Simulation summary

Q: What does one-shot HSE06 on r²SCAN+rVV10 orbitals and geometries give for an m-HfO2 (111) slab in vacuum (P21/c, 5 cation layers) (at -3% biaxial strain, bare) (remark: not checked against measurements; the k-mesh can miss a band edge)?
A: The electron affinity E_vac − EC (bulk EC, avg. of both faces) is 2.20 eV.

Q: What does rev-vdW-DF2 give for the reaction Ir(EtCp)(cod)* → Ir(EtCp)* + cod* on Ir(111) (cod: 1,5-cyclooctadiene) (remark: this method puts whole depositions too far uphill)?
A: The ΔE of reaction with adsorbates at infinite separation is -2.14 eV.

Q: What does HSE06 on r²SCAN geometries give for a Ga atom (bonded to 4 O at 1.85 to 1.90 Å) in a-InGaZnO (In:Ga:Zn = 5:1:6) (defect-free, quenched sample 4) (remark: such values missed their lab check; a learned potential made the glass)?
A: The NQCC C_Q for Ga-71 is 16.4 MHz.

Task: estimate the RPBE//rev-vdW-DF2 result for *SiIN(C(CH3)(NCH3))(CH3) dissociation to *Me-amd + *SiI on the Ni termination of δ-Ni2Si(100) (unit cell with b < a < c) (Me-amd: N,N'-dimethylacetamidinate) (remark: an adsorbate has partly split).
Answer: activation energy from the adsorbed reactant 0.54 eV

Q: What does DFT (r2SCAN) give for a free-standing 0.51 nm thick (10-10) film of WC [P-6m2] (4 atomic layers, unlike faces with the top one C-terminated, 300 K, current along [0001]) (remark: not checked against measurements; magnetic here, unlike the bulk, perhaps spuriously; functionals differ widely on its moments)?
A: The G_ball/W is 7.09 G₀/nm, the ballistic electrical conductance divided by cross-section area is 1.09 ×10¹⁵ S/m², the ballistic conductance per unit area relative to bulk is 4.91, the bulk-normalized conductivity (CRTA, same τ as bulk) is 3.73 and the majority-spin ballistic conductance fraction G_maj/(G_maj + G_min) is 43 %.

Task: estimate the r²SCAN on r²SCAN+rVV10 geometries result for a surface O atom (bonded to H and Si, and to Ga of the adsorbate; donating an H bond to O; 0.1 Å below the adsorbate-free surface's top heavy atom) beside the adsorbed product of the step O-H* + GaMe3 → O-GaMe2* + CH4 on α-cristobalite SiO2(101) with 4.9 single silanols per nm² (coverage 0.61 per nm²) (remark: the product may have lower forms).
Answer: ground-state q_Bader(O) -1.48 e and q_Bader(O) with the core hole (hole charge included) -1.03 e

Task: estimate the binary-encounter-Bethe (BEB) theory on Hartree-Fock orbitals with an ωB97M-V threshold result for gaseous HfF2(NMe2) (name: (dimethylamido)difluorohafnium) (remark: not checked against measurements; Hartree-Fock's electronic state may differ from DFT's).
Answer: maximum total electron ionization cross section σ_max 13.1 Å² and electron impact energy at maximum σ_ion 86 eV

Q: What does DFT (r2SCAN) give for an In atom (bonded to 6 O; 2.97 Å from the defect) at interstitial H (charge -1; as H on metal; nearest metals Ga at 1.6 Å, Zn at 1.8 Å, Ga at 2.9 Å, In at 3.0 Å and Ga at 3.2 Å) in amorphous InGaZnO4 (remark: such values missed their lab check, which had only other elements; a learned potential made the glass; usually not the lowest form at this charge)?
A: The C_Q(¹¹⁵In) is 106 MHz and the asymmetry parameter η of the electric field gradient tensor is 0.10.

Task: estimate the PBEsol ΔSCF on r²SCAN+rVV10 geometries result for a surface Al atom (bonded to 3 N, and to Cl of the adsorbate; level with the adsorbate-free surface's top heavy atom) beside intact adsorbed AlMe2Cl on clean AlN(10-10) slab (coverage 1.08 per nm²) (remark: its lab check passed, but had no case like this; its calibration, in a metal, may not carry over; at best metastable, as a reacted form is lower).
Answer: Al 2p3/2 core ionization energy (relative to the vacuum level of the surface with no adsorbate, calibrated using one experimental peak) 78.07 eV

Task: estimate the LAK on r²SCAN geometries result for an In atom (neighbours O at 2.12, 2.14, 2.16 and 2.17 Å; nearest metal In at 3.04 Å; 4.9 Å from the defect) with the most spin in its sphere at an O vacancy holding one H (charge 0; as H on metal; the missing O was bonded to 4 In; nearest metals In at 2.0 Å, In at 2.2 Å, In at 2.2 Å, In at 2.7 Å and Zn at 3.6 Å) in amorphous In-Zn oxide (In:Zn = 2:1) (remark: a learned potential made the glass; it may ionize in a larger cell; this form is never the stable one in HSE06).
Answer: s-orbital spin population in the atom's PAW sphere 0.073 electrons, p-electron spin moment of the atom within its PAW sphere 0.055 electrons and d-orbital spin population in the atom's PAW sphere 0.006 electrons

Task: estimate the optB88-vdW//rev-vdW-DF2 result for the (10-11) facet of Pd2Si (palladium silicide) [P-62m, No. 189] (outer planes as cut: Pd/Pd/Si/PdSi at depths of 0.0/0.5/0.7/1.2 Å) (remark: not checked against measurements).
Answer: surface formation energy (at mid-range chemical potentials) 1.6 J/m^2

Task: estimate the vdW-DF-cx result for the MnP-type NiSi(010) / one sheet of graphene / MnP-type NiSi(010) junction (listed from the bottom up, matched at 3:16:3 surface cells, strained by up to 1.9%, each crystal's close-packed rows turned from the last one's by 10° then 10°, taking the sheet's zigzag rows) (remark: the same calculation in r2SCAN missed its lab check; an idealized interface; a lower structure may exist).
Answer: work of adhesion (between the graphene and the upper NiSi) 0.57 J/m²

Task: estimate the rev-vdW-DF2//r²SCAN+rVV10 result for the reaction Cu* + 2 HCl(g) + PMe3(g) → CuCl2(PMe3)(g) + H2(g) at the added Cu atom (originally bonded to 3 Cu) on adatom-bearing Cu(111) (1.37 nm² cell) (remark: not checked against measurements).
Answer: ΔE_overall per atom removed -1.15 eV

Q: What does rev-vdW-DF2 give for N(CH3)2* ⟶ CH3NCH2* + H* at the Si-terminated (011) facet of RhSi (MnP structure type, lattice constants b < a < c) (remark: this method missed its lab check)?
A: The activation energy from the adsorbed reactant is 0.82 eV.

Task: estimate the DFT (PBEsol) result for wurtzite-structure Al0.83Sc0.17N with 8.33% of its cation sites occupied by La (stress-free, one quasi-random Al36Sc8La4N48 cell, uniform polarization reversal through the layered hexagonal structure) (remark: not checked against measurements).
Answer: ferroelectric switching barrier 162.9 meV per formula unit, total energy change on polarization reversal with the dopant configuration frozen 5.9 meV per formula unit and spontaneous polarisation along c, taken as half the switched charge 114.8 μC/cm2

Q: What does r²SCAN+rVV10 give for the reaction Ti(NMe2)4 → C8H23N4Ti* + H* (by C-H scission; Ti(NMe2)4 = tetrakis(dimethylamido)titanium) at a full inhibitor layer of bis(dimethylamino)dimethylsilane (bound by SiMe2(NMe2)2 → SiC6H17N2* + ½ H2; 1.9 per nm²), less one molecule per cell, on bare Ru(0001) (1.57 nm² cell) (remark: not checked against measurements)?
A: The ΔE‡ relative to the separated reactants is -0.63 eV, the transition-state energy relative to the adsorbed state is 0.56 eV, the ΔETS, inhibited minus uninhibited surface, each at its best site is 2.72 eV and the energy of the adsorbed products relative to the separated reactants is -1.56 eV.

Task: estimate the optB88-vdW//rev-vdW-DF2 result for MoOI(ads) on Mo3Si(110) with Si termination (remark: the same calculation in rev-vdW-DF2 missed its lab check).
Answer: adsorption energy ΔE_ads (exothermic negative) -5.38 eV and E_form using solid Mo and HI, H2O and H2 gases as references -2.23 eV

Task: estimate the rev-vdW-DF2 result for W on Mo's site beside O on S's site in free-standing monolayer 2H-MoS2.
Answer: thermodynamically stable charge state with the Fermi level at mid-gap 0.00 e

Task: estimate the r²SCAN+rVV10 result for monoclinic (P21/c) HfO2 with Y on 6.25% of the cation sites, Sc on 6.25% of the cation sites and compensating vacancies on 3.12% of the O sites (stress-free, one quasi-random Hf28Y2Sc2O62 cell).
Answer: crystal density 9.372 g cm⁻³ and effective polar phonon frequency 342 1/cm

Q: What does optB88-vdW//r²SCAN+rVV10 give for the reaction [C2H3O2]* + WCl5 → Cl* + [C2H3O2]WCl4* at a full inhibitor layer of acetic acid (bound by AcOH → C2H3O2* + ½ H2; 7.4 per nm²) on bare W(110) (1.48 nm² cell) (remark: not checked against measurements; from a constrained structure, not a true saddle)?
A: The ΔE‡ relative to the separated reactants is 2.98 eV.

Q: What does ωB97X-D3(BJ) give for the transition state of the gas-phase silylation SiH2Cl2 + SiHCl3 → SiH2ClSiCl3 + HCl (singlet path)?
A: The magnitude of the imaginary wavenumber is 1000 1/cm, the additional inter-reactant Si–H bond distance is 1.69 Å, the MBO of the extra Si–H bond between the two reactants is 0.27, the additional inter-reactant Cl–Si bond distance is 3.41 Å, the MBO of the extra Cl–Si bond between the two reactants is 0.12 and the net charge of the first reactant fragment from Hirshfeld population analysis is -0.14 e.

Q: What does ωB97M-V//ωB97X-D3(BJ) give for the gas-phase DI channel e⁻ + CoH(CO) → 2e⁻ + Co(CO)⁺ + H (remark: not checked against measurements)?
A: The Eth (thermochemical, 0 K) is 9.68 eV.

Q: What does r²SCAN+rVV10 give for single Ag atom on freestanding 1H-MoSe2 monolayer with one Se vacancy in the top Se layer (where it lands from above, in a periodic sheet of 80 atoms)?
A: The ε_HOMO relative to E_vac on the atom's side is -4.76 eV and the LUMO energy relative to the vacuum level on the atom's side is -4.37 eV.

Q: What does LAK on r²SCAN geometries give for an O atom (bonded to 3 Ga; 2.82 Å from the defect) at interstitial H (charge -1; as H on metal; nearest metals Zn at 1.6 Å, Ga at 2.2 Å, Ga at 2.4 Å, Ga at 2.9 Å and Ga at 3.0 Å) in amorphous Ga-Zn-O with Ga:Zn = 1:1 (remark: such values missed their lab check; a learned potential made the glass; usually not the lowest form at this charge)?
A: The C_Q(¹⁷O) is 6.12 MHz.

Q: What does HSE06+rVV10 on r²SCAN+rVV10 geometries give for single Li atom on S-deficient freestanding monolayer 1T-SnS2, with a closest pair of S atoms removed from the top and bottom surfaces (remark: the same calculation in r2SCAN+rVV10 missed its lab check)?
A: The E_bind at the most favourable binding site, free-atom reference, positive when bound is 2.74 eV, the ETS − E_free atom for penetration through the sheet is -1.53 eV, the energy of the most strongly bound site measured from the adatom state on the pristine sheet is -0.10 eV and the relative energy of the pass-through transition state (zero: adatom on pristine sheet) is 1.11 eV.

Task: estimate the ωB97M-V//ωB97X-D3(BJ) result for the gas-phase dissociative electron attachment e⁻ + AlMe(NMe2)2 → Al(NMe2)2 + CH3⁻ (remark: not checked against measurements).
Answer: Eth (thermochemical, 0 K) 3.69 eV

Task: estimate the DFT (r2SCAN) result for an O atom (bonded to 3 In; to 4 In without the defect; 3.30 Å from the defect) at interstitial H (charge +1; as a hydroxyl; nearest metals Zn at 2.5 Å, In at 2.7 Å, In at 2.7 Å, In at 2.7 Å and Zn at 2.9 Å) in a-InGaZnO (In:Ga:Zn = 2:1:3) (remark: such values missed their lab check; a learned potential made the glass; includes a lasting rearrangement of the glass).
Answer: C_Q(¹⁷O) 5.02 MHz and asymmetry parameter η of the electric field gradient tensor 0.45

Task: estimate the r²SCAN ΔSCF on r²SCAN+rVV10 geometries result for a surface Ti atom (bonded to 5 N, and to O of the adsorbate; 0.1 Å below the adsorbate-free surface's top heavy atom; one of 4 alike) beside intact adsorbed Mo(CO)6 on clean TiN(100) slab (coverage 0.86 per nm²) (remark: its lab check passed, but had no case like this).
Answer: titanium 2p3/2 core-electron binding energy shift (ΔCEBE) from the same level in the substrate 0.21 eV, Ti 2p3/2 XPS shift due to initial-state effects, measured from the substrate's own peak 0.30 eV and final-state (screening) contribution to the Ti 2p3/2 binding energy shift from the substrate line -0.09 eV

Q: What does DD-RSH-CAM give for boron at an interstitial site in zinc-blende gallium antimonide (remark: an unsure finite-size correction; a lower state may be missing; the guest may have taken a host atom's site; spin-orbit coupling matters here, and is left out; this method missed its lab check)?
A: The (+1/−1) transition level above the valence band is 0.64 eV and the (+1/−1) transition level below the conduction band is 0.38 eV.

Q: What does DFT (r2SCAN) give for an O atom (bonded to 1 Ga and 2 Zn; 2.73 Å from the defect) at an O vacancy holding two H (charge +2; as one H on metal and a hydroxyl; the missing O was bonded to 4 Zn; nearest metals Zn at 2.0 Å, Zn at 2.3 Å, Zn at 2.3 Å, Zn at 2.3 Å and Zn at 3.5 Å) in a-InGaZnO (In:Ga:Zn = 1:1:4) (remark: such values missed their lab check; a learned potential made the glass)?
A: The C_Q(¹⁷O) is 4.76 MHz and the asymmetry parameter η of the electric field gradient tensor is 0.59.

Q: What does r²SCAN on r²SCAN+rVV10 geometries give for one NO molecule in fluorosilicate glass (SiOF) with 7 atomic percent fluorine (model composition Si36F8O68) (at one cell's lowest site, centred 2.95 Å from the nearest atom of the undisturbed glass, closest contact N to O 2.88 Å) (remark: not checked against measurements; the glass is a bond-switching model; the search can miss sites where the gas takes an electron or reacts)?
A: The E(host + dissolved gas) − E(host) − E(free gas) is -0.10 eV.

Q: What does LC-ωPBE-D3(BJ)/SMD//B3LYP-D4 give for the reaction Si(OSiH3)2(OH)-OSiH3 + HF + H3PO4 (aq, Si-O cleavage, SiO2 cluster model) (3 further explicit waters, etchant at 1 mol/L, its parts already together, associative path) (remark: this method missed its lab check; the change with temperature is unreliable)?
A: The log10 k (Eyring, per bond, k in s⁻¹, 80 °C, 1 M preassociated etchant) is 1.2 and the log10 k (Eyring, per bond, k in s⁻¹, 160 °C, 1 M preassociated etchant) is 1.3.